Calculations on an ordered monolayer of the alcohol C10H5F17O (R-OH → RO* + ½ H2, R = 1H,1H,2H,2H-perfluorodecyl) on clean nickel (111) surface (3.21 molecules per nm², 1 per cell) with rev-vdW-DF2 (remark: not checked against measurements; uncertain by about 0.2 μB) yield an adsorbate-induced shift in the spin moment of the FM slab of 0.1 μB per molecule.
With rev-vdW-DF2, we obtain for an ordered monolayer of the phosphonic acid C10H6F17O3P (R-PO(OH)2 → RPO3* + H2, R = 1H,1H,2H,2H-perfluorodecyl) on bare Co(0001) (3.17 molecules per nm², 1 per cell) (remark: not checked against measurements; uncertain by about 0.2 μB) an adsorbate-induced shift in the spin moment of the FM slab of 0.3 μB per molecule.